Within DFT (r2SCAN), Cu3Bi (I4/mmm) (on the lattice of Ni3Bi) is found to have a mean distance to the nearest neighbour of 2.666 Å and a mean distance from the Cu site to its 12 nearest neighbours of 2.676 Å.

Within hybrid DFT (HSE06), SrTa2O6 (P-31m) (+2.4% biaxial strain in the (10-10) plane, other dimensions held) is found to have a mean distance to the nearest neighbour of 2.063 Å, a shortest distance from O to its first shell of neighbours of 1.992 Å and a longest distance from O to its first shell of neighbours of 2.004 Å.